According to EAM (force field), omega-phase Nb (-1.5% uniaxial deformation along [1-100]) has a softest optical mode frequency at q = 0 (negative if unstable) of -183.3 cm⁻¹.

At the r2SCAN+rVV10 level, CaMgVI6 (P312) (+1% biaxial strain in the (0001) plane) shows a maximum local spin moment of 2.657 μ_B.

According to PBEsol+U, MoSbF<sub>6</sub> (R-3, #148) has a net magnetic moment μ of 0.38 μB per atom.

At the GAM level, RbAgS (P63/mmc) (remark: doubtful) shows a total (electronic + ionic) dielectric constant of 13.4.